At the r²SCAN with a full core hole level, an O atom (neighbours Zn at 2.05 Å (which has 4 O), Zn at 2.08 Å (4 O), In at 2.10 Å (5 O), In at 2.16 Å (4 O); 2.46 Å from the defect) at an O vacancy (charge +2; the missing O was bonded to 3 In and 1 Zn; nearest metals In at 2.5 Å, In at 2.6 Å, Zn at 2.7 Å, In at 2.9 Å and In at 3.4 Å) in amorphous In-Ga-Zn oxide (In:Ga:Zn = 3:1:1) (remark: such values missed their lab check; a learned potential made the glass) shows a shift of the onset of the O K-edge absorption (relative to the same atom without the defect) of -0.05 eV and a shift of the centroid of the O K-edge absorption (relative to the same atom without the defect) of -0.12 eV.
According to r²SCAN on r²SCAN+rVV10 geometries, a surface Hf atom (bonded to 6 O, and to O of the adsorbate; 3.3 Å below the adsorbate-free surface's top heavy atom) beside intact adsorbed Co(CO)3(NO) on non-crystalline HfO<sub>2</sub> carrying 6.7 OH per nm² of surface (coverage 0.84 per nm²) (remark: one small patch, and a learned potential made the glass; less sure, as electrons probably drifted into a level that the hole pulls down) has a Bader charge of Hf (with the core hole, counting its charge) of 2.76 e.